According to PBEsol, ordered In<sub>1.5</sub>Ga<sub>0.5</sub>O<sub>3</sub> (R32) has an energy relative to the ordered R3 structure of 0.960 meV atom⁻¹.
At the MACE-MPA-0 (machine-learned potential) level, ordered Al<sub>1.5</sub>Ga<sub>0.5</sub>O<sub>3</sub> (R-3) shows an energy relative to the ordered R3 structure of 2.712 meV atom⁻¹.
At the PW91 level, In<sub>3</sub>ScO<sub>6</sub> (R-3) (R-3-ordered, unlike-pair fraction 12%) (remark: doubtful: it includes the strain energy of another functional's geometry) shows an energy relative to the ordered R3 structure of -6.454 meV atom⁻¹.